Computed values

compound	case	theory	bulk modulus [GPa]
antifluorite Na2Se	(110)-plane biaxial strain: +1%	PBEsol	24